{"compound": "Sr2PdAg", "system": "(110) film, about 13 Å thick, with Cu for the outermost Ag", "method": "GGA-PBEsol", "work function [eV]": 2.48}
{"compound": "FeIrCo4", "space_group": "Pmmm", "system": "(110) surface, 4.1 Å film", "method": "GGA-PBEsol", "remark": "not the ground state", "work function [eV]": 5.21}
{"compound": "tetragonal YFe4Si2(100) surface", "space_group": "P4_2/mnm, No. 136", "system": "film thickness 3.5 Å", "method": "GGA-PBEsol", "work function [eV]": 4.53}
{"compound": "monoclinic TaTi2Si3(100) surface", "space_group": "P2/m, No. 10", "system": "film thickness 8.4 Å", "method": "TM", "work function [eV]": 3.67}
{"compound": "Mg2PtAg3O6", "space_group": "C2/m", "system": "(100) surface, 7.6 Å film", "method": "LDA", "work function [eV]": 5.89}
{"compound": "monoclinic In3Al2P5(010) surface", "space_group": "C2/m, No. 12", "system": "film thickness 7.5 Å", "method": "HSE06", "remark": "doubtful: this k-mesh is coarse for a metal", "work function [eV]": 4.94}
{"compound": "monoclinic V6Mo2Mn(001) surface", "space_group": "C2/m, No. 12", "system": "film thickness 6.3 Å", "method": "LDA", "work function [eV]": 3.89}
{"compound": "monoclinic CaAuInGa(100) surface", "space_group": "C2/m, No. 12", "system": "film thickness 10.4 Å", "method": "GGA-PBEsol", "work function [eV]": 3.20}
{"compound": "Ge2Si3C5", "system": "Pb(Si) defect (site 2 of 3) in a sheet, 1 in every 12 substituted", "method": "GGA-PBEsol", "remark": "doubtful", "work function [eV]": 4.49}
{"compound": "rhombohedral CaCu2Al(11-20) surface", "space_group": "R3m, No. 160", "system": "film thickness 8.3 Å", "method": "HSE06", "work function [eV]": 3.71}
{"compound": "cubic WPt12(001) surface", "space_group": "Im-3, No. 204", "system": "film thickness 11.1 Å", "method": "GGA-PBEsol", "work function [eV]": 5.55}
{"compound": "orthorhombic SiSn(001) surface", "space_group": "Fmmm, No. 69", "system": "H-capped slab of thickness 11.0 Å", "method": "GGA-PBEsol", "work function [eV]": 4.03}
{"compound": "NbIr", "system": "(001) film, about 10 Å thick, with V for the outermost Nb", "method": "GGA-PBEsol", "work function [eV]": 4.42}
{"compound": "monoclinic CuAl11(100) surface", "space_group": "C2/m, No. 12", "system": "film thickness 21.7 Å", "method": "GGA-PBEsol", "work function [eV]": 4.10}
{"compound": "YPt2Sn", "system": "(10-10) film, about 12 Å thick, with Pd for the outermost Pt", "method": "optPBE-vdW", "work function [eV]": 3.75}
{"compound": "monoclinic Ti3Cu2Al4(010) surface", "space_group": "C2/m, No. 12", "system": "film thickness 8.5 Å", "method": "LDA", "work function [eV]": 4.40}
{"compound": "tetragonal YHf4Ru5(110) surface", "space_group": "P4/mmm, No. 123", "system": "film thickness 9.1 Å", "method": "LDA", "work function [eV]": 4.01}
{"compound": "TiRu2Si", "space_group": "Fm-3m", "system": "(110) surface, 18.9 Å film", "method": "mBEEF", "work function [eV]": 4.36}
{"compound": "Sr5Mg4Zn", "space_group": "P4/mmm", "system": "(101) surface, 4.0 Å film", "method": "BEEF-vdW", "work function [eV]": 2.98}
{"compound": "ZrTaSi", "system": "(001) film, about 7 Å thick (on the ordered crystal's own axes), with Hf for the outermost Zr", "method": "GGA-PBEsol", "work function [eV]": 3.44}
{"compound": "AgIn5", "system": "slab cut parallel to the (110) plane, ca. 9 Å thick, outermost indium exchanged for zinc", "method": "r²SCAN", "work function [eV]": 4.12}
{"compound": "Co2Ag2Cu", "space_group": "R3m", "system": "(11-20) surface, 5.3 Å film", "method": "GGA-PBEsol", "work function [eV]": 4.40}
{"compound": "orthorhombic Cd2SSe(001) surface", "space_group": "Pmmn, No. 59", "system": "film thickness 7.8 Å", "method": "GGA-PBEsol", "work function [eV]": 4.95}
{"compound": "Ta2W3", "system": "slab cut parallel to the (001) plane, approximately 8 Å thick, {100} in cubic notation", "method": "HSE12s", "work function [eV]": 4.05}
{"compound": "OsO2Cl2", "system": "neutral Os-on-Cl antisite in a sheet, 20-atom cell", "method": "r²SCAN", "remark": "doubtful", "work function [eV]": 6.56}
{"compound": "tetragonal Y2Sc2Ge2N(100) surface", "space_group": "I4/mmm, No. 139", "system": "film thickness 10.6 Å", "method": "r2SCAN+SOC", "work function [eV]": 3.39}
{"compound": "hexagonal MoNi2(10-11) surface", "space_group": "P6/mmm, No. 191", "system": "film thickness 10.2 Å", "method": "r²SCAN", "work function [eV]": 4.80}
{"compound": "rhombohedral HfTeHI", "space_group": "R3m, No. 160", "system": "2D sheet, 3-layer slab", "method": "SCAN", "remark": "doubtful", "work function [eV]": 2.46}
{"compound": "tetragonal Pb2SSe(110) surface", "space_group": "I4_1/amd, No. 141", "system": "film thickness 6.4 Å", "method": "r²SCAN", "work function [eV]": 4.36}
{"compound": "tetragonal SrMgAg5(100) surface", "space_group": "I-4m2, No. 119", "system": "film thickness 3.6 Å", "method": "r²SCAN", "work function [eV]": 4.16}
{"compound": "monoclinic Ta5Pt(100) surface", "space_group": "C2/m, No. 12", "system": "film thickness 19.3 Å", "method": "r²SCAN", "work function [eV]": 4.14}
{"compound": "BaNiGa2", "space_group": "R-3m", "system": "(11-20) surface, 10.4 Å film", "method": "r2SCAN+SOC", "work function [eV]": 2.96}